Simulation summary

sapphire (Al2O3), oxygen divacancy, net spin 0 μB at charge 0 and 1 μB at charge -1 by HISS (remark: such values missed their lab check) -> vertical photoluminescence energy for electron capture at charge 0 0.41 eV, vertical photoionization energy for electron emission from charge state -1 2.98 eV, photon energy of vertical emission on hole capture at charge -1, if radiative 6.47 eV, vertical photoionisation energy for hole release from charge state 0 9.04 eV
amorphous Ga-Zn-O with Ga:Zn = 1:2, O atom (bonded to 1 Ga and 2 Zn at 1.80 to 1.92 Å), defect-free, quenched sample 5 by r2SCAN with semicore states (remark: such values missed their lab check; a learned potential made the glass) -> ¹⁷O quadrupolar coupling constant C_Q 4.45 MHz
Zn substituting for Al near the a-Al2O3/a-InGaZnO4 interface, 0.4 Å into the amorphous Al2O3 from interface 2, at a site bonded to 4 O by HISS (remark: one site in one model; a metastable level in HSE06; not converged with the cell's size; the same calculation in HSE06 missed its lab check) -> (0/-1) charge transition level above the VBM of amorphous InGaZnO4 1.49 eV
gaseous PdCl2(cod)⁺, doublet, cation of: dichloro(1,5-cyclooctadiene)palladium by ωB97X-D3(BJ) -> q_Hirshfeld(Pd) 0.71 e, Hirshfeld charge on each Cl atom -0.08 e, Hirshfeld group charge of the cycloocta-1,5-diene ligand 0.45 e, Hirshfeld ρ_s(Pd) -0.01, Hirshfeld atomic spin population of each Cl 0.49, Hirshfeld spin population on the 1,5-cyclooctadiene ligand 0.03